ordered ZnSe0.375Te0.625 (space group P3m1, No. 156) was studied in DFT (PBEsol), where its conduction-band effective mass equals 0.09 m₀.

Within WC, AuRhS2 (space group R-3m, No. 166) is found to have a conduction-band effective mass of 0.34 m₀.

KAgZn3SO3 (space group Cm) was studied in DFT (PBEsol), where its conduction-band effective mass equals 0.23 m₀.

H6OsTh (space group R-3m, No. 166) was studied in PBEsol+SOC, where its conduction-band effective mass equals 0.69 m₀.

Within vdW-DF-C09, H6INa (space group R-3m, No. 166) (remark: doubtful) is found to have a conduction-band effective mass of 0.26 m₀.

Within r²SCAN+D3(BJ), ordered BeCdSe1.5S0.5 (space group Cm, No. 8) is found to have a conduction-band effective mass of 0.20 m₀.

AsBa3H3Mg3Sb2 (space group R3, No. 146) was studied in r2SCAN meta-GGA, where its conduction-band effective mass equals 0.37 m₀.

Ag2K3NaTe3 (space group Amm2, No. 38) was studied in r²SCAN+D4, where its conduction-band effective mass equals 0.12 m₀.

BeS2Zn (space group P-4m2, No. 115) was studied in WC, where its conduction-band effective mass equals 0.41 m₀.

Within DFT (PBEsol), LiBaBO3 (space group C2/m) is found to have a conduction-band effective mass of 0.63 m₀.

ordered Cs0.5Rb0.5InBr3 (space group Cm, No. 8) was studied in r2SCAN meta-GGA, where its conduction-band effective mass equals 1.22 m₀.

Within r²SCAN+D3(BJ)-ATM, CdMgS3Zn (space group Cm, No. 8) is found to have a conduction-band effective mass of 0.22 m₀.

Ag2GeHgS2Se2 (space group Fmm2, No. 42) was studied in r2SCAN meta-GGA (remark: doubtful: the gap is so narrow that the bands may be inverted), where its conduction-band effective mass equals 0.05 m₀.

YAlO2S (space group P4mm) was studied in LMBJ, where its conduction-band effective mass equals 0.57 m₀.

Within DFT (PBEsol), MgZn4Se5 (space group I-4) is found to have a conduction-band effective mass of 0.11 m₀.

Within r2SCAN meta-GGA, Ca2O8SnTi2 (space group C2/m, No. 12) (remark: doubtful) is found to have a conduction-band effective mass of 2.23 m₀.

AsCa4ClTe2 (space group I4/mmm, No. 139) was studied in GLLB-SC (remark: doubtful), where its conduction-band effective mass equals 0.38 m₀.

Within DFT (PBEsol), BCd2ClN2 (space group C2/c, No. 15) is found to have a conduction-band effective mass of 0.40 m₀.

Within r²SCAN+D3(BJ), Ga4SiGe3O14 (space group R-3m) is found to have a conduction-band effective mass of 0.26 m₀.

Be2CdSe2Te (space group Cmc21, No. 36) was studied in DFT (PBEsol), where its conduction-band effective mass equals 0.35 m₀.

AlB4N5 (space group Imm2, No. 44) was studied in GFN1-xTB (tight binding) (remark: doubtful), where its conduction-band effective mass equals 1.44 m₀.

Within TASK, ordered AuScSe0.5S1.5 (space group Cm, No. 8) is found to have a conduction-band effective mass of 1.34 m₀.

Ca2SeF2 (space group I4/mmm) was studied in r²SCAN+SOC (remark: doubtful), where its conduction-band effective mass equals 0.59 m₀.

Within DFT-LDA, AsISe (space group P21/m, No. 11) is found to have a conduction-band effective mass of 0.18 m₀.